Simulation summary

the reaction HCHO* → CH2* + O* on Ir(111) by harmonic transition-state theory on optB88-vdW//rev-vdW-DF2 (remark: the same calculation in rev-vdW-DF2 missed its lab check on barriers) -> base-10 logarithm of the forward reaction rate constant in s⁻¹ at 200 °C 3.8, base-10 logarithm of the forward reaction rate constant in s⁻¹ at 300 °C 5.5, base-10 logarithm of the forward reaction rate constant in s⁻¹ at 400 °C 6.7, log10 k_b (s⁻¹ per site, unit coverages) at 300 °C 3.3, log10 of the reaction probability per gas-surface collision at 300 °C -3.7
amorphous In-Ga-Zn oxide (In:Ga:Zn = 4:1:1), O atom (bonded to 4 In; 2.88 Å from the defect) at an O vacancy holding one H (charge +1; as H on metal; the missing O was bonded to 3 In and 1 Zn; nearest metals Zn at 1.9 Å, In at 2.1 Å, In at 2.2 Å, In at 2.4 Å and In at 3.6 Å) by HSE06 on r2SCAN geometries (remark: such values missed their lab check; a learned potential made the glass) -> ¹⁷O C_Q 1.39 MHz
Ge-H cleavage reaction between the HF2⁻ anion and SiGe in aqueous media (cluster model: GeH2(SiH3)-H), 3 additional explicit water molecules, 1 M etchant, direct pathway without adduct formation by r2SCAN-D4/SMD//B3LYP-D4 (remark: this method missed its lab check; ωB97M-V's barriers for Ge and SiGe are far above those from measured etch rates) -> Gibbs energy of activation at 25 °C taken as the largest increase from the reactants or any preceding minimum 117.2 kJ mol⁻¹, log10(k_Eyring/s⁻¹) per bond at 25 °C with 1 mol/L etchant -7.7
amorphous InGaZnO4, O atom (bonded to 2 In and 1 Ga; 3.59 Å from the defect) at interstitial H (charge -1; as H on metal; nearest metals Ga at 1.8 Å, In at 1.9 Å, Ga at 2.7 Å, Zn at 3.0 Å and In at 3.1 Å) by DFT-r2SCAN (remark: not checked against measurements; a learned potential made the glass; usually not the lowest form at this charge; without the cell's charged background, about 0.2 eV higher per unit of positive charge; with the core hole its sign may differ) -> initial-state O 1s core-level binding energy shift relative to the O average in the defect-free film 0.10 eV, initial-state O 1s core-level binding energy shift relative to the same atom in the defect-free structure -0.16 eV
OH-terminated amorphous SiO2 (4.1 OH/nm²), reaction O-H* + O-Zr(C5H5)(NMe2)2* → (O)2Zr(C5H5)(NMe2)* + HNMe2 (later ligand exchange; following O-H* + ZrCp(NMe2)3 → O-Zr(C5H5)(NMe2)2* + HNMe2; the grafted Zr is bonded to one O of the surface), 1.45 nm² simulation cell by ωB97M-V//r2SCAN+rVV10 (remark: r2SCAN+rVV10 missed its lab check on barriers; one patch of a glass that a learned potential made) -> forward reaction barrier, E_a,fwd 0.49 eV, reverse reaction barrier relative to the adsorbed product state 1.08 eV, effective energy barrier including the desorption step (largest climb from any state to any later state) 0.64 eV
copper [Fm-3m, #225], Ta_Cu + C_i defect complex, supercell, N_sites = 108 by RPBE on rescaled r2SCAN geometries (remark: not checked against measurements; only an order of magnitude, with no vibrational entropy) -> log10 of the equilibrium association constant K = [XY]/([X][Y]) in dilute solution at 100 °C (pair and free-solute concentrations per host atom) 14.0, log10 of the equilibrium association constant K = [XY]/([X][Y]) in dilute solution at 400 °C (pair and free-solute concentrations per host atom) 8.1
c-silicon, N–O complex (N_Si–O_i), charge +1, atom: N with 4 Si at 1.93 to 2.08 Å, part of the defect by r2SCAN ΔSCF (remark: such values missed their lab check; one k-point can split like atoms by about 0.3 eV; less sure, as charge may have moved towards the hole) -> N 1s XPS chemical shift vs. N on the Si site (q = -1) 2.08 eV, final-state component of the N 1s CLS (vs. N_Si with q = -1) -0.24 eV
clean Mo(110), reaction SiH3(NiPr2) → SiH3* + NiPr2* (SiH3(NiPr2) = (diisopropylamino)silane) at a full inhibitor layer of aniline (bound by aniline → C6H6N* + ½ H2; 2.6 per nm²), lateral cell area 1.54 nm², under 10 Pa of gas by transition-state theory on r2SCAN+rVV10 (remark: not checked against measurements; from a constrained structure, not a true saddle; the inhibitors move aside, over an unknown barrier; with estimated vibrations) -> base-10 logarithm of the Arrhenius A factor for reaction from the adsorbed precursor state in s⁻¹ at 250 °C 12.0, decadic logarithm of the rate coefficient in s⁻¹ for reaction out of the adsorbed state at 250 °C -32.5
freestanding Al2O3 thin film with (100) surfaces and 6 cation layers derived from the bulk θ structure (C2/m), 2×1 slab with H2O adsorbed on both sides, 2 per 33 Å² on each, indexed to a 11.8 × 2.9 × 5.6 Å cell by r2SCAN+rVV10 (remark: not checked against measurements) -> eff. coordination no., cation layer 1 from the surface, avg. of both faces 4.8, eff. coordination no., cation layer 2 from the surface, avg. of both faces 4.9, eff. coordination no., cation layer 3 from the surface, avg. of both faces 4.9
gaseous Re(OH)3, name: trihydroxorhenium by r2SCAN-D4//ωB97X-D3(BJ) (remark: not checked against measurements; a ground state's spin is unsure) -> adiabatic ionization energy 7.41 eV
clean Ru(0001), reaction Ru(dmbd)(CO)3 → C9H9O3Ru* + H* (by C-H scission; Ru(dmbd)(CO)3 = tricarbonyl(2,3-dimethylbutadiene)ruthenium) at a full inhibitor layer of ethanol (bound by EtOH → C2H5O* + ½ H2; 5.7 per nm²), less one molecule per cell,, 1.57 nm² periodic slab model by r2SCAN+rVV10 (remark: an unconfirmed saddle; the inhibitors move aside, over an unknown barrier) -> C–H distance between the reacting atoms in the transition state 1.57 Å, H–Ru distance between the reacting atoms in the transition state 1.67 Å, C–Ru distance between the reacting atoms in the transition state 2.14 Å
4H-silicon carbide, As replacing C (AsC), site 2b, first coordination shell 4 × Si, average site–Si distance 1.88 Å by DD-RSH-CAM (remark: this charge state isn't settled) -> minimum As–Si interatomic distance in charge state +1 2.19 Å, off-centre displacement of the As atom at charge +1 0.01 Å, minimum As–Si interatomic distance in charge state 0 2.20 Å, off-centre displacement of the As atom at charge 0 0.02 Å
pyridine adsorbed on bare monoclinic HfO2(001), coverage 0.95 per nm², intact by r2SCAN+rVV10 (remark: the surface is metastable, as it has a lower form; a bond of the surface opens) -> net Bader charge of the adsorbate 0.09 e, vacuum level shift ΔE_vac due to adsorption -1.13 eV
short-circuited W(111)/ZrO2(111)/W(111) capacitor with the film in the ferroelectric Pca2_1 phase, 6 cation layers in the film, W (bcc, Im-3m) strained to the film's in-plane lattice, sharp-interface monodomain model, P defined with respect to cubic fluorite by PBEsol on r2SCAN+rVV10 geometries (remark: not checked against measurements; the electrode is strained by up to 7.2%) -> out-of-plane electric field in the film (negative when opposite to the polarization) 1.0 MV/cm
aqueous-phase reaction of OH⁻ with the hydrogen-terminated Si10 cage that cleaves the SiF-Si bond at a corner representing the (111) surface, 3 additional explicit H₂O, etchant at 1 mol L⁻¹, associative reaction path by LC-ωPBE-D3(BJ)/SMD//B3LYP-D4 (remark: this method missed its lab check; the change with temperature is unreliable) -> log10(k_Eyring/s⁻¹) per bond at 80 °C with 1 mol/L etchant 3.2
SiCl3N(CH3)2(a) → SiCl2N(CH3)2(a) + Cl(a) step on the C49-TiSi2(021) slab terminated by Si (bulk cell with a < c < b) by r2SCAN+rVV10//rev-vdW-DF2 (remark: the same calculation in rev-vdW-DF2 missed its lab check) -> activation energy (E_a) relative to the adsorbed reactant state 0.85 eV, energy of the activated complex relative to the reactant in the gas phase 0.15 eV
amorphous In-Ga-Zn oxide (In:Ga:Zn = 1:3:6), O atom (bonded to 2 Ga and 1 Zn; to 1 In, 2 Ga and 1 Zn without the defect; 3.60 Å from the defect) at interstitial H (charge +1; as a hydroxyl; nearest metals Ga at 2.3 Å, Zn at 2.5 Å, In at 2.6 Å, In at 2.9 Å and Ga at 2.9 Å) by LAK on r2SCAN geometries (remark: such values missed their lab check; a learned potential made the glass) -> ¹⁷O C_Q 4.05 MHz
single Ni atom on unsupported 1H-phase MoSe2 monolayer with a Mo vacancy and three of the Se atoms bonded to it also missing, cut from the upper face by rev-vdW-DF2 on r2SCAN+rVV10 geometries (remark: not checked against measurements; the top is a crossing of two electronic states; assumes that the spin changes freely; leaving the opening costs more) -> penetration barrier from above, relative to the landing site 0.12 eV, through-sheet diffusion barrier from below, starting at the landing site 0.07 eV
CH3NCH2(a) → CH2NCH2(a) + H(a) on CoAl(110)-Al/Co by rev-vdW-DF2 -> C-H separation at the saddle point for the dissociating bond 1.47 Å, magnitude of the TS imaginary frequency with the slab atoms held fixed 702 cm⁻¹, net Bader charge of the adsorbate at the transition state -0.84 e, zero-point energy correction to the forward activation energy -0.09 eV
w-aluminum nitride, Mo replacing Al (MoAl), orientation-averaged, defect charge +1, spin moment 2 μ_B, neglecting scattering by free electrons and holes by r2SCAN + T-matrix and Boltzmann transport (remark: this method missed its lab check on dopants that give free carriers; the defect's scattering is probably a little low; leaves out scattering by the defect's spin or reorientation) -> defect concentration at which κ_latt(300 K) is 10% below its defect-free value 2.7e+18 per cm³, defect concentration at which κ_latt(300 K) is 50% below its defect-free value 5.2e+19 per cm³
freestanding (110)-oriented tetragonal Hf0.5Zr0.5O2 (P42/nmc) thin film with a thickness of 2 cation layers, Miller indices refer to a 3.6 × 3.6 × 5.2 Å cell, alternating Hf and Zr planes, clean surfaces, symmetry-constrained by LDA on r2SCAN+rVV10 geometries (remark: not checked against measurements) -> E_rel of the parent crystal (reference: bulk monoclinic P21/c) 84.7 meV per cation
Ge–O bond scission by HCl in water for GeH(GeH3)2–OH (a cluster model of Ge), 3 additional explicit water molecules, 1 M preassociated etchant, alternative associative pathway, not the lowest path found by LC-ωPBE-D3(BJ)/SMD//B3LYP-D4 (remark: this method missed its lab check; rough, as a constrained structure stands in for a saddle) -> Gibbs energy of activation at 25 °C taken as the largest increase from the reactants or any preceding minimum 27.4 kJ mol⁻¹
V_O in a-In-Ga-O (In:Ga = 2:1), 180-atom supercell, sample 3 by HSE06 (relaxed in HSE06) (remark: a learned potential made the glass; not checked against measurements) -> E_m (long-range, from the deepest site), q = +2 1.35 eV
amorphous HfO2 and amorphous SiO2 between TiN(001) electrodes with 1.7 more O per nm², N atom (bonded to 1 Al at 2.02 Å, 4 Ti at 2.14 to 2.23 Å and 1 Hf at 2.33 Å; bonded to the added Al; in the electrode's outer plane against the amorphous HfO2) at Al on Ti's site (in the electrode's outer plane against the amorphous HfO2) in a stack by r2SCAN ΔSCF (remark: atoms' shifts narrowly missed their lab check; one small model of the interface) -> E_B(N 1s, with defect) − E_B(N 1s, same atom without defect) -0.22 eV
O dangling bond (backed by one Hf) with Cl in place of the O near the interface of amorphous HfO2 on monolayer WSe2, 1.3 Å deep in a-HfO2, measured from interface 1 by HISS (remark: one site in one model; shallow levels aren't counted) -> stable net charge for a Fermi energy anywhere between the band edges of the WSe2 monolayer 0.00 e
AlH2(CH3O)(ads) on Al3Ta(110) with Al termination by rev-vdW-DF2 -> C–O bond distance in the adsorbate 1.44 Å, longest aluminum-hydrogen bond length in the adsorbate 1.81 Å
formation of Ta(NH3)* and (CH3)3CN* from Ta((CH3)3CN)(NH3)* on the N-terminated (10-11) facet of ε-phase TaN by rev-vdW-DF2 (remark: this method missed its lab check; the saddle has no imaginary mode on a rigid slab) -> activation energy (E_a) relative to the adsorbed reactant state 0.93 eV
Si–O bond cleavage in Si(OH)2F-OSi(OH)3 (a cluster model of SiO2) by HF together with H3O⁺ in aqueous solution, extra explicit H2O: 3, etchant: 1 mol/L, preassociated, mechanism: associative by DLPNO-CCSD(T)/CBS//B3LYP-D4 plus ωB97M-V/SMD solvation (remark: this method missed its lab check) -> Gibbs free energy of association of the separated reactants into the reactant complex at 25 °C 29.5 kJ mol⁻¹, free energy of TS1 (Si–F formation with H transfer) relative to the isolated reactants at 25 °C 47.9 kJ mol⁻¹, relative Gibbs energy of intermediate 1 (adduct, 25 °C, separated reactants = 0) 34.7 kJ mol⁻¹, ΔG of TS2 vs. separated reactants (H transfer, 25 °C) 37.8 kJ mol⁻¹, second-intermediate free energy referenced to the free reactants (adduct, 25 °C) 33.4 kJ mol⁻¹, Gibbs free energy of TS3 (Si-O bond cleavage) relative to the separated reactants at 25 °C 35.7 kJ mol⁻¹
SiBrCl2* → SiCl2* + Br* on the Si-terminated TaSi2(10-12) surface by r2SCAN+rVV10//rev-vdW-DF2 (remark: the same calculation in rev-vdW-DF2 missed its lab check) -> activation energy (E_a) relative to the adsorbed reactant state 0.18 eV
N_O in amorphous Ga-Zn oxide (Ga:Zn = 1:1), O site, originally CN = 3 with r(O–Ga) = 1.84, 1.86 Å and r(O–Zn) = 1.94 Å by DFT-r2SCAN (remark: a learned potential made the glass; not checked against measurements, and a related check on crystals missed; a single hole may be bound too weakly; one site in one model) -> effective electron–electron correlation energy U 0.86 eV
lone Ru atom on a free-standing graphene membrane with a divacancy, 4 of its perimeter carbon atoms being replaced by N by RPBE on r2SCAN+rVV10 geometries (remark: the same calculation in r2SCAN+rVV10 missed its lab check) -> −ΔE_ads at the most stable site, relative to the free atom 5.88 eV, transition-state energy for penetration relative to the free atom -5.77 eV, relative energy of the deepest site (zero: adatom on pristine sheet) -4.96 eV, transition-state energy for passing through the sheet, relative to an adatom on the pristine sheet -4.85 eV
an O vacancy near the interface of HfO2/SiO2 on Si(001), 2.6 Å into the amorphous SiO2 from interface 4, the lower (001) face of Si against SiO2, at a site bonded to 2 Si by HISS (remark: one site in one model; includes a wider rearrangement of the stack; not converged with the cell's size; the same calculation in HSE06 missed its lab check) -> effective correlation energy U (negative for negative-U behavior), charge state +1 -0.54 eV